formula; symmetry; functional; result
Ba2SnAs2; #127; r2SCAN+rVV10; "mean Bader basin volume (Ba) 27.6 Å³; mean Bader basin volume (Sn) 36.6 Å³; mean Bader basin volume (As) 30.5 Å³"
TlCdMoF6; #163; r2SCAN+U; "mean Bader basin volume (Tl) 32.2 Å³; mean Bader basin volume (Cd) 15.1 Å³; mean Bader basin volume (Mo) 13.2 Å³; mean Bader basin volume (F) 16.7 Å³"
Ba3Sb2; R-3c; r2SCAN+rVV10; "mean Bader basin volume (Ba) 36.6 Å³; mean Bader basin volume (Sb) 73.1 Å³"
CaInSn; #194; r2SCAN; "mean Bader basin volume (Ca) 15.8 Å³; mean Bader basin volume (In) 30.1 Å³; mean Bader basin volume (Sn) 40.2 Å³"
AcSbO2Se; Cmcm; r2SCAN; "mean Bader basin volume (Ac) 22.3 Å³; mean Bader basin volume (Sb) 17.9 Å³; mean Bader basin volume (O) 13.4 Å³; mean Bader basin volume (Se) 32.1 Å³"
Sc2MoMn3; #12; r2SCAN; "mean Bader basin volume (Sc) 11.9 Å³; mean Bader basin volume (Mo) 23.6 Å³; mean Bader basin volume (Mn) 18.1 Å³"
Ca3Rh2H12; #164; r2SCAN; "mean Bader basin volume (Ca) 13.4 Å³; mean Bader basin volume (Rh) 17.6 Å³; mean Bader basin volume (H) 7.9 Å³"
Y4SnGe2; #122; r2SCAN; "mean Bader basin volume (Y) 17.5 Å³; mean Bader basin volume (Sn) 40.6 Å³; mean Bader basin volume (Ge) 36.0 Å³"
B1 lanthanum monoselenide; -; r2SCAN+rVV10; "mean Bader basin volume (La) 23.5 Å³; mean Bader basin volume (Se) 32.7 Å³"
Cs2CePd3S6; #69; r2SCAN+rVV10; "mean Bader basin volume (Cs) 36.6 Å³; mean Bader basin volume (Ce) 18.2 Å³; mean Bader basin volume (Pd) 19.8 Å³; mean Bader basin volume (S) 27.2 Å³"
La2MoO4(SeO3)2; #2; r2SCAN; "mean Bader basin volume (La) 18.1 Å³; mean Bader basin volume (Mo) 10.6 Å³; mean Bader basin volume (Se) 14.9 Å³; mean Bader basin volume (O) 15.3 Å³"
Sc8Zr4In; #12; r2SCAN; "mean Bader basin volume (Sc) 16.5 Å³; mean Bader basin volume (Zr) 35.5 Å³; mean Bader basin volume (In) 35.0 Å³"
Ca2Cu3GaAl4; #115; r2SCAN; "mean Bader basin volume (Ca) 14.0 Å³; mean Bader basin volume (Cu) 25.4 Å³; mean Bader basin volume (Ga) 25.3 Å³; mean Bader basin volume (Al) 13.1 Å³"
IrSCl; #156; r2SCAN+rVV10; "mean Bader basin volume (Ir) 15.7 Å³; mean Bader basin volume (S) 20.2 Å³; mean Bader basin volume (Cl) 22.4 Å³"
BaInCl3; P21/m; r2SCAN+rVV10; "mean Bader basin volume (Ba) 25.8 Å³; mean Bader basin volume (In) 32.7 Å³; mean Bader basin volume (Cl) 31.8 Å³"
URhIn; #189; r2SCAN; "mean Bader basin volume (U) 21.8 Å³; mean Bader basin volume (Rh) 22.1 Å³; mean Bader basin volume (In) 20.0 Å³"